{"compound": "baddeleyite-type hafnium(IV) oxide", "system": "Sc substitutional on Hf neighboring H at an interstitial site, charge +1, spin 1/2, about C1 symmetry, nucleus: O with 3 Hf at 2.02 to 2.21 Å, 2.74 Å from the atom with the most spin", "method": "r2SCAN on HSE06 geometries", "oxygen-17 quadrupole coupling constant (QCC) [MHz]": -1.02, "spin density integrated over the atom's Voronoi cell [electrons]": 0.071}
{"compound": "reactant complex of the gas-phase abstraction Ni(tmeda)Cl2 + O → Ni(CH3N(CH2)CH2CH2N(CH3)CH3)Cl2 + OH", "system": "triplet; tmeda: tetramethylethylenediamine", "method": "ωB97X-D3(BJ)", "remark": "spin-contaminated", "relative entropy at 298 K and 1 bar (vs. separated reactants) [J/(mol K)]": -150.0, "length of the extra nickel-oxygen bond connecting the two reaction partners [Å]": 1.73, "Mayer bond order (MBO) of the additional Ni–O bond linking the reactants": 1.06, "sum of Hirshfeld atomic charges Σq over the fragment from reactant 1 [e]": 0.21, "total spin population on the atoms of the first reactant": 1.08}
{"compound": "H2O2-driven scission of the Hf–O bond of Hf(OH)3–OZr(OH)3, a cluster model of doped or mixed HfO2, in aqueous solution without O–O scission", "system": "3 extra explicit H2O, [etchant] = 1 M, incoming ligand coordinates to the metal first", "method": "ωB97M-V/SMD//B3LYP-D4", "remark": "this method missed its lab check; the metal has fewer neighbors than in many solids, so may react far more easily than its film; the metal may hold too few waters; ωB97M-V's barriers on metals are below measured ones; forms with a further bridge, which can be much lower, were left out", "gas-phase electronic contribution to the activation free energy at 25 °C [kJ/mol]": 87.4, "contribution of implicit solvation to the free energy of activation at 25 °C [kJ/mol]": -36.5, "zero-point vibrational energy (ZPVE) contribution to the Gibbs energy of activation at 25 °C [kJ/mol]": 3.1, "thermal enthalpy part of the Gibbs energy barrier at 25 °C [kJ/mol]": -4.3, "−TΔS‡ at 25 °C [kJ/mol]": 7.3}
{"compound": "hafnon (hafnium(IV) silicate)", "system": "P substitutional on Si neighboring H at an interstitial site, charge 0, atom: Hf with 8 O at 2.10 to 2.29 Å, 3.1 Å from the defect", "method": "DFT (r2SCAN)", "Hf Bader charge q (ground state) [e]": 2.73, "Bader charge difference Δq of Hf (defective minus pristine crystal) [e]": -0.01}
{"compound": "In-Ga-O in the amorphous phase (In:Ga at. ratio 2:1)", "system": "O atom (bonded to 3 In and 1 Ga; 3.51 Å from the defect) at an O vacancy with one H 4.4 Å away (charge +1; as H on metal; the missing O was bonded to 1 In and 2 Ga; the metals nearest to the vacant site are Ga at 2.1 Å, Ga at 2.5 Å, In at 2.7 Å, In at 3.1 Å and Ga at 3.2 Å)", "method": "DFT (r2SCAN)", "remark": "such values missed their lab check; a learned potential made the glass", "C_Q (e²qQ/h) of ¹⁷O [MHz]": 3.27, "asymmetry parameter η of the electric field gradient tensor": 0.60}
{"compound": "bare GaP(110)", "system": "etch step *PH2 + *PH → *P + PH3(g) (PH3 forming from PH2 and a neighbouring PH; once the site has reacted with 3 HF), 1.25 nm² cell", "method": "r2SCAN+rVV10", "remark": "not checked against measurements; other bonds change too; the initial surface may have a lower form", "reaction energy (to the separated products, at the best site found) [eV]": 1.47}
{"compound": "MgO", "space_group": "Fm-3m", "system": "Ti on Mg's site next to interstitial H, in its lowest form at each charge", "method": "hybrid DFT (HSE06)", "remark": "not checked against measurements", "lowest principal elastic dipole moment at charge +1 and EF = Ev (positive sign: defect expands the lattice) [eV]": 2.6, "middle eigenvalue of the elastic dipole tensor, charge state +1, EF at the valence band maximum (positive for lattice expansion) [eV]": 7.1, "largest eigenvalue of the defect force-dipole tensor at charge +1, with the Fermi level at the valence band edge (positive when the defect expands the lattice) [eV]": 7.1}
{"compound": "clean RuO2(110) surface", "system": "ordered monolayer of the sulfonic acid C6H6O3S (R-SO3H → RSO3* + H*, R = phenyl, H* on a surface anion), coverage 3.4 molecules nm⁻², 2 per surface cell", "method": "rev-vdW-DF2", "remark": "this kind of calculation missed its lab check; r2SCAN+rVV10's magnetism here may be an artefact; such changes were mostly too negative; without spin, though the layer may be magnetic", "work function change upon coating [eV]": -0.87}
{"compound": "4H-carborundum", "system": "Rh at an interstitial site, 4H structure, net charge -1", "method": "DFT (r2SCAN)", "remark": "such values missed their lab check; the frozen core may make Si's shifts 10 to 20% too large", "mean Si 2p BE shift vs. defect-free bulk in the initial-state approximation (4 atoms 2.3 Å from the defect centre, lower-valued of 2 groups at this distance) [eV]": -0.30, "mean Si 2p BE shift vs. defect-free bulk in the initial-state approximation (2 atoms 2.3 Å from the defect centre, higher-valued of 2 groups at this distance) [eV]": -0.27, "initial-state contribution to the Si 2p XPS binding-energy shift from the pristine crystal, averaged over 3 atoms 3.8 Å from the defect centre [eV]": -0.68, "Si 2p EB(defective) − EB(pristine) in the initial-state picture for an atom 3.9 Å from the defect centre [eV]": -0.62}
{"compound": "Ga diffusion along the (10-11)[1-210] symmetric tilt grain boundary in hcp Ru", "method": "DFT-PBEsol", "remark": "the same calculation in r2SCAN missed its lab check", "Ga_Ru–V_Ru pair migration barrier along [1-210] [eV]": 2.01, "Ga_Ru–V_Ru pair migration barrier along [10-1-2] [eV]": 2.71}
{"compound": "HCOO on F-precovered Rh(111) (9.9 F/nm²)", "system": "slab cell with a surface area of 1.01 nm²", "method": "optB88-vdW//rev-vdW-DF2", "remark": "the same calculation in rev-vdW-DF2 missed its lab check on clean surfaces", "formation energy referenced to gas-phase H2O, CH4 and H2 [eV]": 1.20, "ΔE_ads relative to the clean surface (positive = weaker adsorption) [eV]": 0.21}
{"compound": "amorphous In-Zn oxide (In:Zn = 1:3)", "system": "Zn atom (with a share of the trapped electrons; neighbours O at 1.97, 2.00 and 2.09 Å; nearest metal Zn at 2.57 Å; 1.78 Å from the defect) at an O vacancy (charge 0; the missing O was bonded to 1 In and 3 Zn; nearest metals Zn at 1.6 Å, Zn at 1.8 Å, Zn at 1.8 Å, In at 2.6 Å and Zn at 3.1 Å)", "method": "HSE06 ΔSCF on r2SCAN geometries", "remark": "not checked against measurements; a learned potential made the glass", "XPS chemical shift ΔEb of the Zn 2p level relative to its mean in the defect-free film [eV]": -0.32}
{"compound": "Ti substituting for Al at the coincidence interface of RuAl(110) with Ti-terminated TiN(111)", "system": "substituting on the most open Al site, one solute atom per 1.64 nm², matched at 13:21 surface cells, rotated by 11.3°, TiN strained by 1.7% and -1.2%", "method": "DFT (r2SCAN)", "remark": "not checked against measurements; an idealized interface, with no sites tried inside the TiN", "E_seg vs. substitutional solute in bulk RuAl (E_seg < 0: segregation favored) [eV]": 0.47}
{"compound": "C on As's site with added H near the interface of Al2O3 on As-terminated In0.5Ga0.5As(001)", "system": "3.8 Å into the In0.5Ga0.5As from interface 1, the upper As-terminated (001) face of In0.5Ga0.5As against Al2O3", "method": "HISS", "remark": "one site in one model; not checked against measurements", "reaction energy ΔE of passivation by atom exchange with H2 molecules, for a Fermi level in the middle of the In0.5Ga0.5As band gap (ΔE < 0 if exothermic) [eV]": -1.04}
{"compound": "amorphous In-Zn oxide (In:Zn = 2:1)", "system": "O atom (bonded to 3 In and 1 Zn; 3.36 Å from the defect) at interstitial H (charge +1; as a hydroxyl; nearest metals Zn at 2.5 Å, In at 2.6 Å, In at 2.6 Å, Zn at 2.7 Å and In at 2.8 Å)", "method": "LAK on r2SCAN geometries", "remark": "such values missed their lab check; a learned potential made the glass", "C_Q (e²qQ/h) of ¹⁷O [MHz]": -1.60}
{"compound": "Ga-Zn-O in the amorphous phase (Ga:Zn at. ratio 1:1)", "system": "O atom (bonded to 2 Ga and 1 Zn at 1.85 to 2.00 Å), sample 5, generated by quenching, no defect introduced", "method": "DFT (r2SCAN)", "remark": "such values missed their lab check; a learned potential made the glass; the sign means little, as η is near 1", "C_Q (e²qQ/h) of ¹⁷O [MHz]": -3.97, "asymmetry parameter η of the electric field gradient tensor": 0.98}
{"compound": "copper dialuminide", "space_group": "I4/mcm, #140", "system": "substrate-free layer, 0.8 nm thick, parallel to the (100) plane, [010] transport at 300 K, 8-atomic-layer slab with two Al-terminated surfaces, each cleaved 1.09 Å above the underlying Al layer, top side carrying an ordered H adlayer of 3.5 × 10¹⁴ atoms/cm²", "method": "RPBE on rescaled r2SCAN geometries", "remark": "not checked against measurements", "width-normalised Sharvin conductance GSh/W [G₀/nm]": 7.45, "Sharvin conductance per unit area [×10¹⁵ S/m²]": 0.708, "ballistic conductance per area normalized to the bulk value": 0.750, "conductivity relative to bulk at the same constant relaxation time": 0.570, "ballistic conductance normalized to the clean-film value in the same crystallographic direction": 0.962}
{"compound": "In-Zn-O in the amorphous phase (In:Zn at. ratio 1:1)", "system": "O atom (bonded to 3 In and 1 Zn; 2.47 Å from the defect) at an O vacancy (charge +2; the missing O was bonded to 4 In; nearest metals In at 2.3 Å, In at 2.5 Å, In at 2.7 Å, In at 2.8 Å and Zn at 3.1 Å)", "method": "DFT (r2SCAN)", "remark": "not checked against measurements; a learned potential made the glass; includes a lasting rearrangement of the glass; without the cell's charged background, about 0.2 eV higher per unit of positive charge; with the core hole its sign may differ", "O 1s XPS binding energy shift (initial-state approximation) referenced to the mean of all O sites in the defect-free film [eV]": 0.03, "initial-state O 1s core-level binding energy shift relative to the same atom in the defect-free structure [eV]": 0.22}
{"compound": "alpha-Al2O3", "space_group": "R-3c", "system": "Ga on Al's site next to Si on Al's site, charge 0, spin 1/2, about C3 symmetry, nucleus: Al with 6 O at 1.84 to 2.01 Å, 3.31 Å from the atom with the most spin, mean of 3 alike", "method": "r2SCAN on HSE06 geometries", "remark": "this charge is never the stable one", "aluminum-27 nuclear quadrupole coupling eQV_zz/h [MHz]": -4.99, "spin density integrated over the atom's Voronoi cell [electrons]": 0.001}
{"compound": "zircon-type ZrSiO4", "system": "Ba substitutional on Zr", "method": "hybrid DFT (HSE06)", "zero-phonon line for electron capture in charge state -1 [eV]": 5.27, "reorganization energy for electron capture by the q = -1 defect [eV]": 0.74, "mean phonon energy Eph for capture of an electron by the -1 charge state [meV]": 84, "lower limit on the Huang–Rhys factor for electron capture by a center of charge -1": 8.8, "classical electron capture barrier ΔEb (initial charge -1) [eV]": 6.98, "luminescence peak if a centre of charge -1 captures an electron radiatively [eV]": 4.54}
{"compound": "(OH + H)/Si(100)-(2×1) with one pair on every dimer and all pairs oriented alike along the row", "system": "band of the Si-O stretch of O bonded to Mo and Si (mixed with the Mo-O stretch of O bonded to Mo and Si; one mode per cell) at the reacting site before the step O-H* + O-MoO2Cl* → (O)2MoO2* + HCl (earlier: MoO2Cl2 binds at O-H and loses Cl as HCl), 1.2 nm² per periodic cell", "method": "rev-vdW-DF2", "remark": "not checked against measurements", "infrared intensity I⊥ (per cell, field perpendicular to the surface plane) [km/mol]": 0.3}
{"compound": "Sn at the Ru(0001)/TiN(111) coincidence interface with N-terminated TiN", "system": "Γ = 1/1.01 atoms/nm², 16:13 interface supercell, twisted by 13.9°, TiN lattice strained 0.3% and 0.3%", "method": "DFT (r2SCAN)", "remark": "this method missed its lab check; an idealized interface, with no sites tried inside the TiN", "Rice-Wang change in work of separation per solute atom, solute on the Ru fracture surface (negative if embrittling) [eV]": -2.17, "solute-induced change in work of separation, with the solute on the Ru side after fracture [J m-2]": -0.34}
{"compound": "bare Mo(110)", "system": "O atom (in C11H10Co2O5; bonded to C, and to Mo of the surface; one of 2 alike) of the adsorbed product of the step CCTBA → CO* + C11H10Co2O5* (CCTBA dissociates at its Co-C bond), coverage 0.89 per nm²", "method": "RPBE ΔSCF on r2SCAN+rVV10 geometries", "remark": "its lab check passed, but had no case like this; the product may have lower forms", "O 1s BE (vs. EF, one-point calibration to experiment) [eV]": 530.91}
{"compound": "SiHCl3 adsorbed on Ni/Si-terminated NiSi(010) (axes b < a < c)", "method": "rev-vdW-DF2", "remark": "some starts fell apart, so it may be short-lived", "shortest adsorbate-to-substrate Cl–Ni bond distance [Å]": 2.29, "shortest bond between an Si atom of the adsorbate and an Si atom of the surface [Å]": 2.37, "shortest adsorbate-to-substrate H–Si bond distance [Å]": 1.64, "longest intra-adsorbate Cl-Si bond length [Å]": 2.29, "silicon–hydrogen bond length in the adsorbate [Å]": 1.74}
{"compound": "amorphous 1:4:1 indium-gallium-zinc oxide", "system": "O atom (neighbours Ga at 1.91 Å (which has 4 O), Ga at 1.92 Å (5 O), Ga at 2.02 Å (5 O), Zn at 2.04 Å (3 O); 2.34 Å from the defect) at an O vacancy holding two H (charge 0; as two H on metals; the missing O was bonded to 1 In, 1 Ga and 2 Zn; nearest metals Zn at 1.9 Å, Zn at 2.0 Å, In at 2.2 Å, Ga at 2.3 Å and Ga at 3.6 Å)", "method": "DFT (r2SCAN)", "remark": "such values missed their lab check; a learned potential made the glass; includes a lasting rearrangement of the glass", "C_Q (e²qQ/h) of ¹⁷O [MHz]": 1.15, "asymmetry parameter η of the electric field gradient tensor": 0.41}
{"compound": "amorphous 2:1:1 indium-gallium-zinc oxide", "system": "nearest metal to an H on metal at an O vacancy holding one H (charge -1; with two electrons trapped on metals)", "method": "HSE06 ΔSCF on r2SCAN geometries", "remark": "not checked against measurements; a learned potential made the glass; without the cell's charged background, about 0.2 eV higher per unit of positive charge; most sites may ionize in a larger cell; some sites aren't minima in HSE06; some sites include a lasting rearrangement of the glass; most sites are probably less stable than at charge +1", "Ga 2p core-level shift (CLS) averaged over 10 Ga sites and referenced to the mean Ga binding energy in the defect-free film [eV]": -0.10, "lower end of the range of Ga 2p binding-energy shifts ΔEb at 10 Ga sites (zero at the Ga mean of the film without defects) [eV]": -0.70, "shift in Ga 2p core-electron binding energy (ΔCEBE) from the Ga average of the film without defects, maximum of 10 gallium sites [eV]": 0.31}
{"compound": "zinc monoselenide", "system": "N substitutional on Se, net charge -1 e", "method": "DFT (r2SCAN)", "isotropic on-site force constant of N [eV/Å²]": 14.6}
{"compound": "α-quartz SiO2(10-10) with 7.6 vicinal silanols per nm²", "system": "reaction O-H* + WF6 → O-WF5* + HF (first ligand exchange), 1.31 nm² cell", "method": "transition-state theory on r2SCAN+rVV10", "remark": "this method missed its lab check on barriers", "log10 of the number of barrier crossings per second per free site from the gas at 1 Torr, 100 °C": -1.6, "log10 of the number of barrier crossings per second per free site from the gas at 1 Torr, 200 °C": -1.2, "log10 of the number of barrier crossings per second per free site from the gas at 1 Torr, 300 °C": -0.9, "log10 of the number of barrier crossings per second per free site from the gas at 1 Torr, 400 °C": -0.7, "base-10 logarithm of the rate constant (s⁻¹) at 100 °C, with the adsorbed state as the initial state": 4.8, "base-10 logarithm of the rate constant (s⁻¹) at 200 °C, with the adsorbed state as the initial state": 6.1}
{"compound": "In-Zn-O in the amorphous phase (In:Zn at. ratio 1:5)", "system": "Zn atom (with a share of the trapped electrons; neighbours O at 1.95 and 2.00 Å; nearest metal Zn at 2.37 Å; 4.43 Å from the defect) at interstitial H (charge -1; as a hydroxyl; nearest metals Zn at 2.4 Å, Zn at 2.5 Å, Zn at 2.7 Å, Zn at 2.8 Å and Zn at 2.8 Å)", "method": "DFT (r2SCAN)", "remark": "a learned potential made the glass; it may ionize in a larger cell; metals trap two of the electrons, and in HSE06 such forms are almost never as stable as charge +1", "Δns in the atomic sphere relative to the same atom without the defect": 0.18}
{"compound": "HfZrO4", "space_group": "Pc", "system": "Ga on Hf's site next to a vacancy of O, polar orthorhombic phase, Hf and Zr in alternate (001) planes, charge 0, spin 1/2, on the O site with 2 Hf and 1 Zr at a mean 2.11 Å, about C1 symmetry, nucleus: O with 2 Zr at 2.09 to 2.21 Å, 1 Hf at 2.19 Å and 1 Ga at 2.27 Å, 2.27 Å from the atom with the most spin", "method": "DD-PBE0 on HSE06 geometries", "remark": "this charge is never the stable one", "isotropic hyperfine interaction with the oxygen-17 nucleus [MHz]": -12.2, "axial component of the ¹⁷O hyperfine tensor, (A∥ − A_iso)/2 [MHz]": -2.24, "oxygen-17 quadrupole coupling constant (QCC) [MHz]": -1.66, "spin density integrated over the atom's Voronoi cell [electrons]": 0.017}
{"compound": "interstitial O near the interface of HfSiO4 on Si(001)", "system": "0.5 Å into the Si from interface 2, the lower (001) face of Si against HfSiO4, bonded to 3 Si at charge +2, bonded to 2 Si at charge -2", "method": "hybrid DFT (HSE06)", "remark": "one site in one model; its depth differs with its charge; this method missed its lab check", "isotropic HFCC (29Si) of the atom with the largest spin population, charge state +1 [MHz]": -486.1}
{"compound": "P/Zr(0001) (single adatom)", "method": "transition-state theory on RPBE with PBEsol's prefactor", "remark": "the same calculation in r2SCAN+rVV10 missed its lab check on barriers; the program warned about an electronic state; the slab's magnetism may be an artefact", "site-to-site jump frequency per path along the easiest direction at 25 °C [s⁻¹]": 1.9e+10, "site-to-site jump frequency per path along the easiest direction at 100 °C [s⁻¹]": 6.1e+10, "site-to-site jump frequency per path along the easiest direction at 250 °C [s⁻¹]": 2.3e+11}